First-principles data

[DFT-PBE] NbMoN2 in P-3m1: elastic Debye temperature θ_D = 740.4 K